compound & space group & system & functional & result \\
\hline
RhHfSi & Pnma & - & PET-OMat-S (machine-learned potential) & B_0 183 GPa \\
Zn6MgSe5Te2 & R3m & neutral selenium-site vacancy (site 4 of 5), relative to the pure elements, supercell of 42 atoms & PET-OMat-S+D3(BJ) (machine-learned potential) & formation energy E_f 3.50 eV \\
Sn4CuTi(101) & P4/mcc & d_slab = 6.3 Å & PBEsol & electronic DOS in a window of about ±0.2 eV centered on the Fermi energy 0.681 states/eV per atom \\
Be4B (tetraberyllium boride) & P4/nmm & neutral boron-site vacancy, 40-atom supercell & HSE06 & electronic DOS in a window of about ±0.4 eV centered on the Fermi energy 0.108 states/eV per atom \\
YLu2AlLa12O4 & Pmm2 & - & PBEsol & enthalpy of formation -1.21 eV atom⁻¹ \\
FeCaO2Br & C2/m & - & HSE06 & max. atomic spin moment m_s 4.182 μ_B \\
TiCl2 & Fmm2 & - & r2SCAN+D3(BJ) & unit-cell parameter a 3.250 Å; b 12.57 Å; c lattice constant 5.610 Å \\
SnMg4SiO8 & P3m1 & neutral interstitial lithium, relative to the pure elements, supercell of 42 atoms & PBEsol & formation energy E_f -0.79 eV \\